DFT results

[HSE06] 4H-SiC [P63mc], (C_Si–C_i) defect complex, 4H polytype, charge +1, spin 1/2, on the quasi-cubic site of Si, about Cs symmetry, nucleus: Si with 4 C at 1.86 to 1.89 Å, 2.6 Å from the atom with the most spin, mean of 2 alike (remark: the isotropic part lacks core polarization): smallest-magnitude principal value of the ²⁹Si hyperfine tensor = -49.9 MHz, intermediate-magnitude principal value of the ²⁹Si hyperfine tensor = -50.5 MHz, ²⁹Si HF tensor principal value A_ii (largest in magnitude) = -59.0 MHz
[HSE06] Si, complex formed by Au at a substitutional site and interstitial vanadium, charge +2, spin 1, about C2v symmetry, nucleus: Si with 4 Si at 2.35 to 2.41 Å and 1 V at 2.75 Å, 2.75 Å from the atom with the most spin (remark: the isotropic part lacks core polarization): smallest-magnitude principal value of the ²⁹Si hyperfine tensor = 4.40 MHz, intermediate-magnitude principal value of the ²⁹Si hyperfine tensor = 5.38 MHz, ²⁹Si HF tensor principal value A_ii (largest in magnitude) = -8.86 MHz